First-principles data

r2SCAN+rVV10 gives hydroxylated α-Al2O3(0001) with 15.3 bridge-bonded OH per nm², in which 5.1 OH per nm² have been substituted by F (1.37 nm^2 surface supercell) a back bonds broken per computational cell of 0.0.
r2SCAN+rVV10 predicts that the rearranged, fluorinated (10-10) surface of wurtzite ZnO with fluorine on it, after exchange of 4.5 oxygen atoms per square nanometer for 2 F each (1.34 nm^2 surface supercell) (remark: a rebuilt layer, which a real surface needn't reach) has a back bonds broken per computational cell of 4.
r2SCAN+rVV10 gives initially bare Cu(100), after adsorbing 1.0 Cl per nm² (1.01 nm² cell) a back bonds broken per computational cell of 0.0.
r2SCAN+rVV10 gives initially clean Al(111) after adsorption of 7.3 Br atoms per nm² (0.83 nm^2 surface supercell) (remark: a rebuilt layer, which a real surface needn't reach) a back bonds broken per computational cell of 9.